Formula	Symmetry	System	Theory	Remark	Result
amorphous InGaZnO4 of low density (4.75 g/cm³)	-	O atom (bonded to 2 In and 1 Ga at 1.83 to 2.13 Å), defect-free, quenched sample 8	r2SCAN	such values missed their lab check; a learned potential made the glass	¹⁷O C_Q 4.32 MHz; η (EFG) 0.19
CH$_3$O on Ru(0001)	-	-	r²SCAN+rVV10//rev-vdW-DF2	the same calculation in rev-vdW-DF2 missed its lab check	ΔE$_f$ (vs. CH$_4$(g), H$_2$O(g), H$_2$(g)) 0.32 eV
otherwise H-terminated Si(110)	-	reaction Si2H5* + H* → SiH2* + SiH4(g) (elimination from an adsorbed fragment; the group's SiH3 leaves with the other site's H, and its Si atom bonds to that site) at two bonded surface atoms (Si-Si2H5 and Si-H), cell area 1.25 nm²	HSE06-D3(BJ)//r²SCAN+rVV10 with a CCSD(T) cluster correction	not checked against measurements	reaction energy ΔE with the products at infinite separation 1.76 eV; reaction energy (to the adsorbed products, before desorption) 1.56 eV; desorption energy of the gaseous byproduct 0.20 eV
cubic NiSi$_2$	Fm$\bar{3}$m, #225	V_Ni–V_Si complex	r2SCAN	this method missed its lab check on diffusion in compounds; which defect holds an off-stoichiometry is unsure	effective energy of formation of the defect at 300 °C, stoichiometric crystal 1.14 eV
bare β-Si3N4(0001)	-	surface N atom (bonded to 3 Si, and to Hf of the adsorbate; 1.7 Å below the adsorbate-free surface's top heavy atom; one of 6 alike) beside the adsorbed product of the step HfCl3* → HfCl2* + Cl* (earlier: HfCl4 dissociates at its bond to Cl), coverage 0.67 per nm²	PBEsol ΔSCF on r²SCAN+rVV10 geometries	its lab check passed, but had no case like this; the surface is metastable, as it has a lower form; the product may have lower forms	N 1s binding energy (referenced to the vacuum level of the adsorbate-free surface, calibrated to one measured line) 403.16 eV; N 1s binding energy shift relative to the substrate peak 0.35 eV
amorphous indium gallium zinc oxide (In:Ga:Zn = 3:1:1 in atomic ratio) with interstitial hydrogen	-	N = 168 atoms, sample 7	HSE06 + transition-state theory with r²SCAN prefactors	a learned potential made the glass; the activation energy is too high, to judge by measurements	activation energy of the defect diffusion coefficient, charge +1, 100–400 °C 1.22 eV; log₁₀(D₀ / cm² s⁻¹) for charge state +1, 100–400 °C -1.3
Pca2_1 ZrO$_2$(001) ferroelectric capacitor with Ni-terminated NiSi$_2$(001) electrodes under short-circuit boundary conditions	-	ferroelectric: 8 cation layers, single domain, electrodes: fluorite-type NiSi$_2$ strained to the ferroelectric, interfaces: abrupt, polarization reference: cubic fluorite	r²SCAN+rVV10	not checked against measurements; the electrode is strained by up to 5.8%	out-of-plane polarisation at the film centre normalised to the bulk value 110 %
InGaZnO4 (R3m) with Nb on 11.1% of the Zn sites (1.4×10²¹ cm⁻³)	-	crystal with Ga and Zn in separate layers, periodic array of neutral dopants, at the undoped r2SCAN lattice, site symmetry m	r2SCAN	not checked against measurements	net magnetisation per impurity atom 1.82 μ_B
a regular As-As bond near the interface of Al2O3 on As-terminated In0.5Ga0.5As(001)	-	1.2 Å into the In0.5Ga0.5As from interface 1, the upper As-terminated (001) face of In0.5Ga0.5As against Al2O3, total charge +1, reaction: among the atoms of As-H-As, a step that breaks As-As and As-H and forms As-As, O-H and Al-O	HISS	one path at one site in one model; a more direct path may be much lower; more than one step, with one saddle converged; the products have a lower arrangement; not checked against measurements	back-reaction barrier, E$_b$,rev 0.42 eV
gaseous GaHFCl⁻	-	doublet, anion of: chlorofluorohydridogallium	ωB97X-D3(BJ)	-	harmonic normal-mode frequency no. 1 of 6 counted from the lowest 152 1/cm; harmonic normal-mode frequency no. 2 of 6 counted from the lowest 303 1/cm; harmonic normal-mode frequency no. 3 of 6 counted from the lowest 537 1/cm; harmonic normal-mode frequency no. 4 of 6 counted from the lowest 541 1/cm; harmonic normal-mode frequency no. 5 of 6 counted from the lowest 566 1/cm; harmonic normal-mode frequency no. 6 of 6 counted from the lowest 1709 1/cm
vapor-phase conversion of MoO$_2$I$_2$ and CH$_3$ into MoO$_2$I and CH$_3$I by an abstraction mechanism	-	-	ωB97M-V//ωB97X-D3(BJ)	-	Eckart tunneling correction factor for the highest transition state at 100 °C 1; Eckart tunneling correction factor for the highest transition state at 200 °C 1; Eckart tunneling correction factor for the highest transition state at 300 °C 1; Eckart tunneling correction factor for the highest transition state at 400 °C 1
bare Cu(111)	-	ordered monolayer of the thiol C6HF5S (R-SH → RS* + ½ H2, R = pentafluorophenyl), 3.64 molecules per nm², 2 per cell	optB88-vdW on rev-vdW-DF2 geometries	not checked against measurements; without the metal adatoms that real thiolates bind	SAM formation energy per molecule vs the unfunctionalized surface and gas-phase precursor (negative if exothermic) -1.42 eV
iridium (111) surface with adsorbed NO	-	supercell area of 1.03 nm²	rev-vdW-DF2	-	adsorption energy per adsorbate averaged over the adlayer, 15.5 per square nanometre, negative if bound -1.64 eV
amorphous SiO2 with 4.1 OH per nm²	-	O atom (in C5H13O2Si; bonded to C and Si; accepting an H bond from O; one of 2 alike) of the adsorbed product of the step O-H* + Si(nPr)(OMe)3 → O-Si(nPr)(OMe)2* + MeOH, coverage 0.69 per nm²	r²SCAN on r²SCAN+rVV10 geometries	one small patch, and a learned potential made the glass; the surface is metastable, as it has a lower form; the product may have lower forms	Bader charge on O in the ground state -1.40 e; O Bader charge (core-hole state, incl. hole charge) -0.79 e; Bader electron gain ΔN of the adsorbate in response to core ionization (overestimates the transferred charge) 0.10
Cl replacing Ti at the (113) twin boundary in C54-phase TiSi$_2$	-	most stable site, one solute atom per 0.72 nm², with a the shortest axis and c the longest	r2SCAN	-	distance between the chlorine solute and its closest titanium neighbor 2.45 Å; distance between the chlorine solute and its closest silicon neighbor 2.65 Å; net atomic charge of the Cl solute (Bader) -0.74 e; site volume of the Cl solute from Voronoi tessellation 18.2 Å3
gas-phase reaction NbF4(OiPr) → NbF4 + OiPr	-	-	CCSD(T)//PBE0-D3(BJ)	not checked against measurements	bond dissociation enthalpy at 298 K 402.6 kJ mol⁻¹